DFT results

When an O atom (bonded to 1 Ga and 2 Zn; 3.30 Å from the defect) at interstitial H (charge -1; as a hydroxyl; nearest metals Ga at 2.6 Å, Zn at 2.6 Å, Zn at 2.7 Å, In at 3.0 Å and Ga at 3.2 Å) in amorphous InGaZnO4 is calculated with r2SCAN (remark: such values missed their lab check; a learned potential made the glass; it may ionize in a larger cell; metals trap two of the electrons, and in HSE06 such forms are almost never as stable as charge +1; includes a lasting rearrangement of the glass), the quadrupole coupling C_Q of ¹⁷O is -4.06 MHz and the field-gradient asymmetry η is 0.73.

When an O atom (bonded to 2 In, 1 Ga and 1 Zn at 1.85 to 2.31 Å) in amorphous oxide with a metal composition of In:Ga:Zn = 2:1:1 (defect-free, melt-quenched sample 4) is calculated with LAK on r²SCAN geometries (remark: such values missed their lab check; a learned potential made the glass; the sign means little, as η is near 1), the quadrupole coupling C_Q of ¹⁷O is -2.03 MHz.

When an O atom (bonded to 1 In and 2 Ga; 2.81 Å from the defect) at interstitial H (charge -1; as a hydroxyl; nearest metals Ga at 2.5 Å, Ga at 2.6 Å, Zn at 2.6 Å, In at 2.8 Å and Ga at 2.8 Å) in amorphous oxide with a metal composition of In:Ga:Zn = 1:2:1 is calculated with HSE06 on r²SCAN geometries (remark: such values missed their lab check; a learned potential made the glass; it may ionize in a larger cell; metals trap two of the electrons, and in HSE06 such forms are almost never as stable as charge +1), the quadrupole coupling C_Q of ¹⁷O is 5.59 MHz.

When an O atom (bonded to 3 In and 1 Zn; 2.64 Å from the defect) (the higher in coupling of 2 such) at an O vacancy holding one H (charge +1; as H on metal; the missing O was bonded to 3 In and 1 Ga; nearest metals Ga at 1.8 Å, In at 2.2 Å, In at 2.3 Å, In at 2.3 Å and In at 3.4 Å) in amorphous oxide with a metal composition of In:Ga:Zn = 5:1:3 is calculated with HSE06 on r²SCAN geometries (remark: such values missed their lab check; a learned potential made the glass), the quadrupole coupling C_Q of ¹⁷O is 4.57 MHz.

We ran HSE06 on r²SCAN geometries on an O atom (bonded to 2 In, 1 Ga and 1 Zn; 2.75 Å from the defect) at an O vacancy (charge 0; the missing O was bonded to 1 In and 2 Ga; nearest metals Ga at 1.6 Å, Ga at 1.6 Å, In at 2.7 Å, Ga at 3.2 Å and Zn at 3.3 Å) in amorphous oxide with a metal composition of In:Ga:Zn = 2:1:2 (remark: such values missed their lab check; a learned potential made the glass) and found that its quadrupole coupling C_Q of ¹⁷O is -2.05 MHz.

We ran LAK on r²SCAN geometries on an O atom (bonded to 3 In and 1 Zn at 1.96 to 2.18 Å) in amorphous In-Ga-Zn oxide (In:Ga:Zn = 3:1:2) (defect-free, quenched sample 6) (remark: such values missed their lab check; a learned potential made the glass) and found that its quadrupole coupling C_Q of ¹⁷O is -0.87 MHz.

When an O atom (bonded to 2 In, 1 Ga and 1 Zn; 3.93 Å from the defect) at interstitial H (charge -1; as H on metal; nearest metals In at 1.8 Å, In at 2.2 Å, Ga at 2.9 Å, In at 3.0 Å and Zn at 3.7 Å) in amorphous oxide with a metal composition of In:Ga:Zn = 3:1:1 is calculated with r2SCAN (remark: such values missed their lab check; a learned potential made the glass; usually not the lowest form at this charge; includes a lasting rearrangement of the glass), the quadrupole coupling C_Q of ¹⁷O is -2.07 MHz and the field-gradient asymmetry η is 0.85.

We ran HSE06 on r²SCAN geometries on an O atom (bonded to 2 In and 1 Ga at 1.90 to 2.13 Å) in amorphous In-Ga-Zn oxide (In:Ga:Zn = 4:1:1) (defect-free, quenched sample 1) (remark: such values missed their lab check; a learned potential made the glass) and found that its quadrupole coupling C_Q of ¹⁷O is 4.96 MHz.

We ran HSE06 on r²SCAN geometries on an O atom (bonded to 3 In and 1 Zn; to 2 In and 2 Zn without the defect; 2.86 Å from the defect) at an O vacancy holding one H (charge +1; as H on metal; the missing O was bonded to 4 In and 1 Zn; nearest metals Zn at 1.9 Å, In at 2.4 Å, In at 2.6 Å, In at 2.8 Å and In at 2.8 Å) in amorphous In-Zn oxide (In:Zn = 5:1) (remark: such values missed their lab check; a learned potential made the glass) and found that its quadrupole coupling C_Q of ¹⁷O is -2.50 MHz.

When an O atom (bonded to 2 In and 2 Zn at 1.99 to 2.28 Å) in amorphous In-Ga-Zn oxide (In:Ga:Zn = 1:3:6) (defect-free, quenched sample 2) is calculated with HSE06 on r²SCAN geometries (remark: such values missed their lab check; a learned potential made the glass), the quadrupole coupling C_Q of ¹⁷O is 1.68 MHz.

We ran r²SCAN with semicore states on an O atom (bonded to 3 In at 2.07 to 2.17 Å) in amorphous In-Ga mixed oxide with a molar In-to-Ga ratio of 3:1 (defect-free, melt-quenched sample 4) (remark: such values missed their lab check; a learned potential made the glass) and found that its quadrupole coupling C_Q of ¹⁷O is 4.99 MHz.

When an O atom (bonded to 2 In and 1 Ga at 1.88 to 2.22 Å) in amorphous oxide with a metal composition of In:Ga:Zn = 4:2:3 (defect-free, melt-quenched sample 5) is calculated with r2SCAN (remark: such values missed their lab check; a learned potential made the glass), the quadrupole coupling C_Q of ¹⁷O is 5.18 MHz and the field-gradient asymmetry η is 0.23.

When an O atom (bonded to 1 In and 3 Zn at 1.97 to 2.19 Å) (the lower in coupling of 2 such) in amorphous oxide with a metal composition of In:Ga:Zn = 1:1:4 (defect-free, melt-quenched sample 2) is calculated with HSE06 on r²SCAN geometries (remark: such values missed their lab check; a learned potential made the glass), the quadrupole coupling C_Q of ¹⁷O is -2.86 MHz.

We ran HSE06 on r²SCAN geometries on an O atom (bonded to 1 In and 2 Ga; 2.95 Å from the defect) at interstitial H (charge +1; as a hydroxyl; nearest metals Zn at 2.4 Å, Zn at 2.5 Å, In at 2.6 Å, Zn at 2.7 Å and Zn at 3.0 Å) in amorphous oxide with a metal composition of In:Ga:Zn = 1:3:2 (remark: such values missed their lab check; a learned potential made the glass) and found that its quadrupole coupling C_Q of ¹⁷O is 5.44 MHz.